Calculated properties

Cu8O7 (I-4m2), neutral O vacancy (VO) (site 5 of 5), supercell of 30 atoms, under copper-rich conditions
functional: r2SCAN meta-GGA
formation energy E_f: 0.49 eV

antiperovskite Sr3NSb
functional: r2SCAN meta-GGA
bulk modulus: 50 GPa

CsP2H3O6 (P-1), Si substituting for P (site 2 of 2), 1 in 4
functional: HISS
computed largest energy gap near the Fermi level: 4.171 eV
computed gap between the highest occupied and lowest unoccupied levels: 3.053 eV
cell spin magnetic moment: 1 μB
maximum spin magnetic moment on a single atom: 0.104 μB

MgRhZn (I4mm), Ag incorporated on the Mg sublattice (AgMg), substituted fraction x = 1/9
functional: HSE06 hybrid DFT
near-Fermi-level density of states (DOS, window half-width ≈ 0.4 eV): 0.225 states/eV per atom

aluminum sulfide (I41md), neutral Al vacancy (VAl), supercell size: 40 atoms
functional: TASK
cell spin magnetic moment: 1.003 μB
maximum spin magnetic moment on a single atom: 0.324 μB

Mg3Y3PdAuCu (P3), neutral Y vacancy (VY), supercell size: 27 atoms
functional: DFT (PBEsol)
remark: doubtful: the average over energy may be far from the value at the Fermi level itself, and can even change the other way
near-Fermi-level density of states (DOS, window half-width ≈ 0.4 eV): 0.742 states/eV per atom

Ru2AuAl3(110) slab (P4/mmm), 8.7 Å thin film
functional: DFT-LDA
remark: doubtful: it includes the strain energy of another functional's geometry
surface energy per unit area: 2.09 J/m^2

V3Se4 (P63/m)
functional: DFT-LDA
near-Fermi-level density of states (DOS, window half-width ≈ 0.4 eV): 0.679 states/eV per atom

InAl2AsSb2 (Imm2), Ga substituting for Al, 1 in 18
functional: r²SCAN+D4
computed largest energy gap near the Fermi level: 1.146 eV
computed gap between the highest occupied and lowest unoccupied levels: 1.146 eV

Zr3TiTe8 (R-3m), two-dimensional crystal, 3 monolayers
functional: HSE06+D3(BJ)
vacuum work function: 4.95 eV

Ba4AsSe2(110) slab (Cmcm), 8.7 Å thin film
functional: HSE12s
remark: doubtful: it includes the strain energy of another functional's geometry
surface energy per unit area: 0.42 J/m^2

Mn3Rh (Pm-3m), (111) surface, 10.3 Å film
functional: DFT (PBEsol)
remark: doubtful
vacuum work function: 5.16 eV